Computed values

Formula; Space group; Case; Functional; Remark; Energy of formation [eV]
keithconnite (Pd20Te7); -; point defect v_Te^{0}, Wyckoff position 3a at (0, 0, 0), Te-rich limit; r2SCAN; -; 2.10
Ta5GeB2; I4/mcm; point defect v_B^{0}, B-rich limit; r2SCAN; -; 3.72
Cd5TeS4; I-4m2; neutral Te vacancy, Te-rich; r²SCAN+rVV10; -; 2.31
TaLi7O6; R3; point defect v_Li^{0}, Li-rich growth, Wyckoff site 9b at x = 0.02, y = 0.73, z = 0.56; r2SCAN; -; 4.19
ullmannite-type IrBiS; -; point defect v_Ir^{0}, Ir-rich limit; r2SCAN; -; 2.16
alpha-SnS; -; point defect v_Sn^{0}, Sn-rich limit; r²SCAN+rVV10; -; 1.82
MgGeP2; I-42d; point defect v_P^{0}, P-rich limit; r2SCAN; -; 2.42
NpP2O7; Pa-3; neutral O vacancy, site 4b at 0.5 0.5 0.5, O-rich; r2SCAN; Another defect let the crystal relax to a form that is 5 meV per atom lower, so the crystal is unstable at 0 K, and these numbers are for the undistorted form; 4.04
B2 AlRu; Pm-3m; point defect v_Ru^{0}, Ru-rich limit; r2SCAN; -; 1.76
beta-FeBiO3; Pnma; point defect v_Fe^{0}, Fe-rich limit; r²SCAN+U; Another defect let the crystal relax to a form that is 4 meV per atom lower, so the crystal is unstable at 0 K; 5.78
Cd2Cu2Sr3As4; P-3m1; point defect v_Sr^{0}, 2c site (0, 0, 0.26), under Sr-rich conditions; r2SCAN; -; 3.14
Pt9Mn2Hf; P4/mmm; point defect v_Hf^{0}, Hf-rich limit; r2SCAN; -; 5.24